{"compound": "amorphous HfO2 with 6.7 OH per 100 Å² of surface", "system": "reaction [C5H7O2]* + Hf(MeCp)2Me2 → Me* + [C5H7O2]Hf(MeCp)2Me* (Hf(MeCp)2Me2 = dimethylbis(methylcyclopentadienyl)hafnium) at a full inhibitor layer of acetylacetone (enol) (bound by Hacac + OH* → C5H7O2* + H2O; 3.3 per nm²), less one molecule per cell,, 1.19 nm² periodic slab, gas held at 10 Pa", "method": "transition-state theory on ωB97M-V//r2SCAN+rVV10", "remark": "not checked against measurements; an unconfirmed saddle; one patch of a glass that a learned potential made; with estimated vibrations", "log10 k_fwd (k_fwd in s⁻¹, adsorbed reactant) at 250 °C": -9.5}
{"compound": "bare W(110)", "system": "reaction MoCl5 → MoCl4* + Cl* at a full inhibitor layer of 1-octanethiol (bound by OctSH → C8H17S* + ½ H2; 6.1 per nm²), 1.48 nm² cell, gas at 10 Pa", "method": "transition-state theory on optB88-vdW//r2SCAN+rVV10", "remark": "not checked against measurements; from a constrained structure, not a true saddle; the adsorbed precursor is ionized, so this holds only at about one per cell; the top may be a constrained point on the way into the layer; with estimated vibrations", "log10 k_fwd (k_fwd in s⁻¹, adsorbed reactant) at 400 °C": -27.7}
{"compound": "amorphous SiO2 with 4.1 OH per 100 Å² of surface", "system": "reaction O-[C10H23Si]* + Hf(NMe2)4 → O-Hf(NMe2)3* + [C10H23Si]NMe2 (Hf(NMe2)4 = tetrakis(dimethylamido)hafnium) at a full inhibitor layer of (dimethylamino)dimethyl(octyl)silane (bound by SiMe2(nOct)(NMe2) + H* → SiC10H23* + C2H7N; 2.8 per nm²), 1.45 nm² periodic slab, gas held at 10 Pa", "method": "transition-state theory on ωB97M-V//r2SCAN+rVV10", "remark": "not checked against measurements; one patch of a glass that a learned potential made; the slab has a lower form; with estimated vibrations", "log10 k_fwd (k_fwd in s⁻¹, adsorbed reactant) at 250 °C": -15.2}
{"compound": "bare Cu(111) slab", "system": "reaction CoCp(CO)2 → Co(CO)2* + C5H5* (CoCp(CO)2 = dicarbonyl(cyclopentadienyl)cobalt), 0.88 nm² periodic slab, gas held at 10 Pa", "method": "transition-state theory on rev-vdW-DF2//r2SCAN+rVV10", "remark": "this method missed its lab check on sticking probabilities; a lower path may exist; a structure isn't fully relaxed; its electronic state is in doubt; the path was followed in a higher electronic state; the saddle may be that of another motion; with estimated vibrations", "log10 k_fwd (k_fwd in s⁻¹, adsorbed reactant) at 250 °C": 7.2}
{"compound": "bare (100) face of TiN", "system": "reaction Ru(cymene)(chd) → Ru(chd)* + cymene* (Ru(cymene)(chd) = (1,3-cyclohexadiene)(p-cymene)ruthenium) at a full inhibitor layer of acetylacetone (enol) (bound by Hacac → C5H7O2* + ½ H2; 3.4 per nm²), less one molecule per cell,, 1.78 nm² periodic slab, gas held at 10 Pa", "method": "transition-state theory on rev-vdW-DF2//r2SCAN+rVV10", "remark": "not checked against measurements; from a constrained structure, not a true saddle; its electronic state is in doubt; with estimated vibrations", "log10 k_fwd (k_fwd in s⁻¹, adsorbed reactant) at 250 °C": -39.0}